Calculated properties

CdAlSbSe (space group R3m, #160), -1% (0001) biaxial strain; CAM-B3LYP; calculated bandgap energy 3.67 eV
SrTiF5 (space group C2/c, #15), at 6 GPa; r2SCANh; average volume per atom 12.5 Å^3/atom
Ga4Al4P3As5 (space group Cm, #8); r2SCAN+D3(BJ)-ATM; average volume per atom 21.7 Å^3/atom
Mo3Ge2Si4 (space group C222, #21); OFR2 (remark: doubtful: it includes the strain energy of another functional's geometry); formation enthalpy -0.29 eV atom⁻¹
LiRuAs (space group P-62m, #189); r2SCAN; average volume per atom 14.2 Å^3/atom
Li2CdGeSe2Te2 (space group Fmm2); LDA (remark: doubtful: it includes the strain energy of another functional's geometry); formation enthalpy -0.57 eV atom⁻¹
LiNa2CuO2 (space group I4/mmm, #139); SevenNet-l3i5 (machine-learned potential); wavenumber of the lowest-lying optical phonon at the Brillouin zone centre (negative if imaginary) 140.9 1/cm
AgZrZnSn (space group Pmmm), on the lattice of MgZrZnSn; HSE06; calculated bandgap energy 0.00 eV
ordered Mg0.5Zn0.5Se (space group R3m, #160), -1.2% (0001) biaxial strain; r2SCAN; average volume per atom 24.1 Å^3/atom
ordered Sc0.75In0.25N (space group I4/mmm, #139), uniaxial strain ε = -1% along [001]; PBEsol; strain energy 1.178 meV per atom; uniaxial stress (+ tensile, − compressive) -3.175 GPa
InAlAsSb (space group Pmm2), -1.2% biaxial strain in the (100) plane; PBEsol; average volume per atom 28.0 Å^3/atom
ordered HgS0.5Se0.5 (space group I-42d, #122); HSE06; average volume per atom 27.6 Å^3/atom
CaHgAs (space group P-1, #2); PET-MAD-S 1.6+D3(BJ) (machine-learned potential); average volume per atom 25.0 Å^3/atom
Ti2V2Au (space group I4/mmm); PBEsol; elastic stiffness c33 193.3 GPa; elastic stiffness c44 47.35 GPa; polarization-averaged intraband plasma energy 3.937 eV; ħω_p,ab 4.310 eV; Drude plasma energy ħω_p along the c axis 3.058 eV; mean ρ0 × λ over crystal directions 9.709 10⁻¹⁶ Ω m²
Mg2ZnCd2O5 (space group Imm2); HISS; average volume per atom 13.3 Å^3/atom
Ca3SeSi2C (space group Cmmm, #65); TM; calculated bandgap energy 0.00 eV
SnGe4Si (space group Imm2); PBEsol; formation enthalpy 0.06 eV atom⁻¹
Pb3Ge5 (space group Amm2, #38), (010) in-plane biaxial strain of +2.25%, no out-of-plane cell relaxation; PET-OMat-S (machine-learned potential) (remark: doubtful: it relaxed to a cell whose proportions differ from the given one's by over 8%); wavenumber of the lowest-lying optical phonon at the Brillouin zone centre (negative if imaginary) 20.98 1/cm
Ga5NP4 (space group R3m, #160); r2SCAN; wavenumber of the lowest-lying optical phonon at the Brillouin zone centre (negative if imaginary) 60.14 1/cm
Ti3NbAl4 (space group Pm, #6); r2SCAN-L; average volume per atom 16.1 Å^3/atom
La2GeSi (space group Pmc21); MACE-MPA-0 (machine-learned potential); average volume per atom 26.0 Å^3/atom
Ca3AlAsO3 (space group P6_3/mmc, #194); PBEsol; CBM effective mass 0.16 m₀
Sc2Zn4AlGa3 (space group C222, #21); r2SCAN; formation enthalpy -0.33 eV atom⁻¹
BaPtIn3 (space group I4mm, #107); HSE06; average volume per atom 27.1 Å^3/atom